harmonic transition-state theory on RPBE//rev-vdW-DF2 predicts that the reaction Ru(cyclo[C(CH(CH2)(CH3))CHCHC(CH3)CHCH])(chd)* → Ru(chd)* + cyclo[C(CH(CH2)(CH3))CHCHC(CH3)CHCH]* on Ru(10-15) (chd: 1,3-cyclohexadiene) (remark: the barrier may be too low, as DFT didn't follow the whole path) has a log₁₀ of the forward rate constant k_f (s⁻¹) at 200 °C of 11.9, a log₁₀ of the forward rate constant k_f (s⁻¹) at 300 °C of 12.1, a log₁₀ of the forward rate constant k_f (s⁻¹) at 400 °C of 12.2 and a log₁₀(k_−1/s⁻¹), reverse step, per site with θ = 1 for each reacting adsorbate, T = 300 °C of -2.2. harmonic transition-state theory on rev-vdW-DF2 gives the reaction SiF2* → SiF* + F* on Mo(110) precovered with 14.3 Si per nm² (1.12 nm² cell) (remark: this method missed its lab check on clean surfaces' barriers; the saddle has no imaginary mode on a rigid slab) a log₁₀ of the forward rate constant k_f (s⁻¹) at 200 °C of 4.5, a log₁₀ of the forward rate constant k_f (s⁻¹) at 300 °C of 5.9, a log₁₀ of the forward rate constant k_f (s⁻¹) at 400 °C of 6.8, a log₁₀(k_−1/s⁻¹), reverse step, per site with θ = 1 for each reacting adsorbate, T = 300 °C of 6.8 and a log10 of the reactive uptake coefficient per gas-surface collision at T = 300 °C of 0.0.